magnesium at the Σ3 (111) coherent twin boundary with a [1-10] tilt axis in fcc iridium, substitutional (Ir replaced), solute loading 3.12 atoms per nm² by DFT-r2SCAN → min. Mg-Ir interatomic distance, d_min 2.71 angstrom, magnesium solute charge by Bader partitioning 1.64 e, change in grain boundary normal expansion with respect to the clean boundary 0.01 angstrom